First-principles data

Calculations on RuCo4Si10 in R-3m with PET-OMat-S (machine-learned potential) yield a second-order elastic constant C44 of 70.58 GPa, a Hill-averaged Poisson ratio of 0.325, a vL (polycrystal) of 6.941 km/s, a S-wave velocity of the polycrystalline material of 3.531 km/s and a Debye temperature derived from elastic moduli of 497.2 K. With PET-MAD-S 1.6 (machine-learned potential), we obtain for Hf4AlN3 in P63/mmc a second-order elastic constant C44 of 151.0 GPa. With PET-MAD-S 1.6 (machine-learned potential), we obtain for MoSn3S8 in R-3m a second-order elastic constant C44 of 25.52 GPa, a Hill-averaged Poisson ratio of 0.246, a vL (polycrystal) of 4.224 km/s, a S-wave velocity of the polycrystalline material of 2.453 km/s and a Debye temperature derived from elastic moduli of 282.4 K. With DFT-LDA, we obtain for GeSSe in P3m1 a second-order elastic constant C44 of 11.31 GPa and a Hill-averaged Poisson ratio of 0.279. With MACE-MPA-0 (machine-learned potential), we obtain for CuZnO2 in P3m1 a second-order elastic constant C44 of 20.51 GPa. With SevenNet-l3i5 (machine-learned potential), we obtain for Sc2CuO4 in R3m (remark: doubtful: it relaxed to a cell whose proportions differ from the given one's by over 8%) a second-order elastic constant C44 of 41.38 GPa, a Hill-averaged Poisson ratio of 0.377, a vL (polycrystal) of 7.093 km/s, a S-wave velocity of the polycrystalline material of 3.155 km/s and a Debye temperature derived from elastic moduli of 456.9 K. With PET-MAD-S 1.6 (machine-learned potential), we obtain for Cs4PCl in P-6m2 a second-order elastic constant C44 of 8.09 GPa, a Hill-averaged Poisson ratio of 0.314, a vL (polycrystal) of 2.238 km/s, a S-wave velocity of the polycrystalline material of 1.164 km/s and a Debye temperature derived from elastic moduli of 113.2 K. With DFT-LDA, we obtain for Sn3Si in P-4m2 a second-order elastic constant C44 of 41.17 GPa, a Hill-averaged Poisson ratio of 0.243, an empirical Vickers hardness estimate of 5.050 GPa, a vL (polycrystal) of 4.252 km/s, a S-wave velocity of the polycrystalline material of 2.476 km/s and a Debye temperature derived from elastic moduli of 265.4 K.